Calculated properties

formula & space group & system & functional & computed E_g [eV] \\
\hline
Ga2AlAs3 & P3m1, trigonal & +3% biaxial strain in (0001), no Poisson relaxation & PBE0 & 1.52 \\
Bi3AsSeTe5 & Cm & on the lattice of Bi3SbSeTe5 & HSE06@PBE & 0.91 \\
Pb3ZrSn2O9 & P-3m1, trigonal & constrained to the Pb3ZrTi2O9 lattice & r²SCAN+rVV10 & 3.14 \\
HfSnS2Se2 & - & sheet, uniaxial strain of +1% parallel to the shortest primitive vector & DFT-PBEsol & 0.00 \\